Calculated properties

formula	space group	method	electrons per atom (filled shells, Br 4p)	band centre from the valence band top (filled shells, Br 4p) [eV]
monoclinic CsKAgBr3	P21/m, monoclinic	r2SCAN+rVV10	5.7	-1.14